Computed values

O4SiSn (#173); r2SCAN; energy of formation -2.2 eV per atom
Ga7InSe5Te3 (#156), Sn(Ga) center (site 3 of 7), 1/21 substitution; DD-RSH-CAM (remark: doubtful); net spin moment of the cell 1 μB
Sc2PdSi2 (P4/mbm), (100) surface, 9.5 Å film; TM (remark: doubtful: it includes the strain energy of another functional's geometry); surface energy 2.0 J/m²
AgAl7Ca2 (#99), neutral C(i) center, 40-atom simulation cell; r2SCAN+SOC; density of states within about 0.4 eV of the Fermi level 0.290 states/eV per atom
Zr3IrNi2Zn3 (P-62m), (10-10) surface, 18.3 Å film; r2SCAN; calculated band gap 0.0 eV
Ca2HfO4 (100) surface (#55), film thickness 14.2 Å; vdW-DF-C09; calculated band gap 2.5 eV
Ga3PtZr2 (#194), neutral V(Ga) center, 36-atom simulation cell; HSE06; density of states within about 0.4 eV of the Fermi level 0.632 states/eV per atom
niobium diarsenide (NbAs2) (#12), Zn(As) center (8-fold site), 1/24 substitution; r2SCAN+rVV10; substitution energy 2.3 eV